- monoclinic Bi3In5S12 [C2/m], point defect Sn_In, atomic position 4i: 0.4, 0, 0.01: HSE06 transition level above valence band (+1/-1) 1.59 eV, transition level below conduction band (+1/-1) 0.50 eV
- orthorhombic HfZr2NiIr2Ga3 (010) [Amm2], Zr-terminated, with Ir beneath: r²SCAN surface energy 2.29 J/m2
- monoclinic SnGeS3 [P21/c], point defect V_Ge, at the allowed chemical potentials that minimize its formation energy: r2SCAN+rVV10 with HSE06 band edges (remark: further charges may be stable) formation energy with Fermi level in mid gap 0.97 eV
- orthorhombic Ti3O3N2 [Cmcm], point defect V_N⁰, N-rich limit: r²SCAN unrelaxed formation energy 3.24 eV
- Y4Zr3O12 [P-1], interstitial H, in the growth that favours it most: r2SCAN with HSE06 band edges (remark: further charges may be stable) formation energy with Fermi level in mid gap 0.99 eV
- monoclinic AgMg2InSe4 (001) [Cm], Ag-terminated, with Se beneath, from the bulk band edges: r2SCAN+rVV10 electron affinity 4.15 eV
- rhombohedral Y6MoO12 (21-34) [R-3], Y6MoO12-terminated, with Y6MoO12 beneath: r²SCAN calculated gap at face 1.73 eV
- monoclinic CaZrSi2O7 [C2], point defect V_Si: r2SCAN with HSE06 band edges transition level above valence band (0/-1) 2.52 eV, transition level below conduction band (0/-1) 4.08 eV, transition level above valence band (-1/-2) 2.71 eV, transition level below conduction band (-1/-2) 3.89 eV, transition level above valence band (-2/-4) 3.35 eV, transition level below conduction band (-2/-4) 3.25 eV
- rhombohedral CaIn2SnO6 (11-20) [R3], O-terminated, with O, O and CaIn2Sn beneath, from the bulk band edges: r²SCAN ionization energy 6.99 eV
- tetragonal YbHCl (001) [P4/nmm], Cl-terminated, with Yb beneath, from the bulk band edges: r²SCAN ionization energy 3.14 eV
- monoclinic KLi2(OH)3 (001) [P21/m], H-terminated, with O beneath: r2SCAN+rVV10 empty surface states below conduction bottom 1.09 eV, tensile surface stress averaged over directions 0.2 N/m
- tetragonal Ag2CuTaTe4 (110) [P-42m], terminated by a half-occupied layer of Ag2Te2, with CuTaTe2 beneath, from the bulk band edges: HSE06 ionization energy 4.63 eV
- chalcopyrite silver gallium diselenide, point defect Ga_Se: HSE06 (remark: further charges may be stable) transition level above valence band (+3/+1) 0.19 eV, transition level below conduction band (+3/+1) 1.21 eV, transition level above valence band (+1/0) 0.89 eV, transition level below conduction band (+1/0) 0.51 eV, transition level above valence band (0/-1) 1.23 eV, transition level below conduction band (0/-1) 0.17 eV
- monoclinic palladium selenate (021) [C2/c], O-terminated, with a half-occupied layer of Pd and Se beneath, from the bulk band edges: HSE06 ionization energy 8.16 eV
- monoclinic FeIn3Ti2O10 (100) [P21], O-terminated, with O and 2 O beneath: r2SCAN+U moment within spheres of topmost atoms (Fe) 3.77 μB
- tetragonal CuGa3As2Te2 (100) [P-4m2], CuGaAsTe-terminated, with Ga2AsTe beneath and, on the other side, Ga2AsTe-terminated, with CuGaAsTe beneath: r2SCAN+rVV10 mean surface energy 0.70 J/m², mean tensile surface stress averaged over directions 1.0 N/m